zinc-blende CdTe (F-43m), Ir on Cd's site | r2SCAN+rVV10 (remark: this charge state isn't settled) | distance between Ir and its nearest neighbor Te in the +1 charge state: 2.58 Å | off-centre displacement of the Ir atom at charge +1: 0.26 Å
amorphous In-Ga-Zn oxide (In:Ga:Zn = 1:3:2), O atom (bonded to 3 Ga at 1.84 to 1.96 Å), defect-free, quenched sample 8 | HSE06 on r2SCAN geometries (remark: such values missed their lab check; a learned potential made the glass) | oxygen-17 quadrupolar coupling C_Q: 4.26 MHz
amorphous mixed oxide of indium, gallium and zinc in the atomic proportions 1:4:1, Ga atom (bonded to 4 O; 2.77 Å from the defect) at an O vacancy holding two H (charge +2; as one H on metal and a hydroxyl; the missing O was bonded to 1 In, 1 Ga and 1 Zn; nearest metals Ga at 2.1 Å, Zn at 2.2 Å, In at 2.7 Å, Ga at 2.8 Å and Zn at 3.1 Å) | r2SCAN meta-GGA (remark: such values missed their lab check; a learned potential made the glass) | quadrupole interaction constant C_Q of the ⁷¹Ga nucleus: 13.6 MHz | electric-field-gradient (EFG) asymmetry η: 0.63
loss of one Cl atom from adsorbed Al(CH3)3Cl to the surface, forming Al(CH3)3* and Cl*, on Al-terminated NiAl(100) | r2SCAN+rVV10//rev-vdW-DF2 (remark: the same calculation in rev-vdW-DF2 missed its lab check; a bond is so stretched that an adsorbate may be little more than its pieces) | forward activation barrier from the adsorbed reactant: 0.00 eV